Calculated properties

Compound; Symmetry; Case; Theory; Remark; Result
Zr4SnGe; Imma; -; HISS; -; density of states N(E) averaged over approximately EF ± 0.4 eV 0.585 states/eV per atom
Ba3PtO4; I4/mmm; +1% biaxial strain in the (001) plane, other dimensions held; r²SCAN; -; "mean nearest-neighbour (NN) spacing 2.326 Å; minimum first-shell distance around Pt 2.057 Å; maximum distance from Pt to its first-shell neighbors 2.057 Å"
SnAu2Ba; R-3m, no. 166; -; PBEsol; doubtful; c-axis Drude plasma frequency 1.840 eV
Sc3N2; R-3m; -; PBEsol; without LO-TO splitting; maximum zone-center phonon frequency (no LO-TO splitting) 528 cm^-1
WYN3; R3c, no. 161; -3% axial strain along [11-20] at fixed cross-section; r²SCAN; -; "strain energy 13.94 meV atom⁻¹; stress along the uniaxial loading direction (positive for tension) -12.48 GPa"
Ga2CuTe4; P-42m, no. 111; -; r²SCAN; -; density of states N(E) averaged over approximately EF ± 0.2 eV 0.492 states/eV per atom
Cs5H3F2; C2/m; +2.4% biaxial strain in the (001) plane; OFR2; -; calculated direct gap Eg,dir 2.989 eV
VK2I3F; Immm, no. 71; -; HSEsol; -; cell volume per atom 31.0 Å3/atom
CaSr3S4; P4/mmm; -; PBEsol; -; cell volume per atom 25.7 Å3/atom
Zn4Ni3Rh; P4/mmm, no. 123; -; r²SCAN; -; "density of states N(E) averaged over approximately EF ± 0.2 eV 0.290 states/eV per atom; shear modulus (VRH average) 71.24 GPa; aggregate Young's modulus Y (VRH) 188.4 GPa; c11 306.5 GPa; c12 68.99 GPa; c13 153.5 GPa"
VTiS4; P2/m, no. 10; -; vdW-DF-C09; -; "density of states N(E) averaged over approximately EF ± 0.2 eV 0.586 states/eV per atom; electron spin polarization in an energy window around EF 14.09 %; highest spin moment of any atom 0.253 Bohr magnetons"
Zr2VC; P-6m2; -; LDA; -; density of states N(E) averaged over approximately EF ± 0.2 eV 1.208 states/eV per atom
Ti2CdC; R3m, no. 160; -; r²SCAN; -; "ρ 6.111 g/cm^3; mean nearest-neighbour (NN) spacing 2.346 Å; cell parameter a 3.086 Å; cell length c 21.76 Å; mean Cd-site bond distance (CN = 12) 3.079 Å"
nine-layer rhombohedral barium ruthenium trioxide; -; [1-100]–[11-20] shear strain: +5.4%; BEEF-vdW; -; "density of states N(E) averaged over approximately EF ± 0.4 eV 0.640 states/eV per atom; strain energy 6.275 meV atom⁻¹; τ 2.537 GPa"
RhNiCa2; Immm, no. 71; -; r²SCAN; -; "ρ 5.144 g/cm^3; mean nearest-neighbour (NN) spacing 2.935 Å; Rh–neighbour distance averaged over the 8 closest atoms 2.937 Å"
AuSr2Sb; Fm-3m, no. 225; -; sX-LDA; -; calculated direct gap Eg,dir 0.800 eV
aluminum orthoniobate; P2/c, no. 13; -; DD-RSH-CAM; -; calculated direct gap Eg,dir 6.091 eV
Ga3Ba3Ge2SbO14; P321, no. 150; -; HSE06; -; softest optical mode frequency at q = 0 (negative if unstable) 74.42 cm^-1
Ti2HgZnO6; R3, no. 146; +1.2% axial strain in the [0001] direction; r²SCAN; -; mean transverse strain ε_trans -0.246 %
CoZn3N; P4/mmm, no. 123; -; TM; -; "density of states N(E) averaged over approximately EF ± 0.4 eV 0.385 states/eV per atom; electron spin polarization in an energy window around EF -20.31 %; highest spin moment of any atom 0.733 Bohr magnetons"
yttrium orthotantalate; I-4m2, no. 119; -; HSE06+BSE; -; "electron–hole binding energy of the lowest direct excitonic state 0.610 eV; E_opt (first bright exciton) 3.981 eV; refractive index n at 589 nm with electron-hole interaction 2.198"
AgAl2BaSi; I4mm, no. 107; -; HSE06; -; calculated E_gap 0.00 eV
Sc2Rh4Cu2B; I4/mmm; -; PBEsol; -; "c33 263.4 GPa; c44 63.31 GPa; Poisson's ratio (Hill) 0.332; polycrystalline longitudinal sound velocity 5.710 km/s; transverse sound velocity vt of the polycrystalline aggregate 2.864 km/s; Debye temperature derived from elastic moduli 403.0 K"
HfCd2O4; C2/m, no. 12; +2.25% (001) biaxial strain, out-of-plane dimension fixed; PET-MAD-S 1.6 (machine-learned potential); without LO-TO splitting; maximum zone-center phonon frequency (no LO-TO splitting) 669 cm^-1
Cd2AsCl; I-42d, no. 122; -; PET-OMAD-S (machine-learned potential); -; B0 34 GPa
B2PAs; P-4m2, no. 115; -1.2% axial strain in the [100] direction; r²SCAN; -; cell volume per atom 12.5 Å3/atom
In2MoZr3C2; P3m1, no. 156; -; HSE06; -; ΔEf -0.65 eV per atom
Ti3TeSe5; P31m, no. 157; -; rev-vdW-DF2; without LO-TO splitting; maximum zone-center phonon frequency (no LO-TO splitting) 286 cm^-1
Al5InAsSb5; P3m1, no. 156; biaxially strained by +1.5% in the (11-20) plane; PBEsol; -; softest optical mode frequency at q = 0 (negative if unstable) 30.14 cm^-1
IrWGe; F-43m, no. 216; -; LDA; -; cell volume per atom 16.9 Å3/atom
Sn2CdSrP4; I-4, no. 82; -; PBEsol; -; ΔEf -0.21 eV per atom
AlIn3P4; I-42m, no. 121; biaxially strained by -1.6% in the (100) plane; r²SCAN; -; "softest optical mode frequency at q = 0 (negative if unstable) 76.34 cm^-1; ⟨ε∞⟩ 8.868; n∞ (orientational average) 2.978"